DFT-r2SCAN gives Ga4N3P (R3m) (at a pressure of 8 GPa) a volume of 12.7 Å³/atom.
DFT (LDA) predicts that CoPt4 (I4/mmm) has a density of states within about 0.2 eV of the Fermi level of 1.353 states/eV per atom, a spin polarisation near the Fermi level of -5.34 % and a largest spin moment on one atom of 1.902 μB.
DFT-r2SCAN gives Sc5SiSeS3 (Cm) a lattice constant a of 11.90 Å, a lattice constant b of 5.317 Å, a lattice constant c of 8.410 Å, a density of 3.773 g/cm³, a mean distance to the nearest neighbour of 2.608 Å and a β of the conventional cell of 134.9 °.
DFT-PBEsol predicts that NbV4Ni (F-43m) has a density of states within about 0.2 eV of the Fermi level of 1.378 states/eV per atom, a shear modulus (Hill average) of 57.67 GPa, a Young's modulus (Hill average) of 156.6 GPa, an elastic constant C11 of 252.3 GPa, an elastic constant C12 of 148.9 GPa and an elastic constant C44 of 62.04 GPa.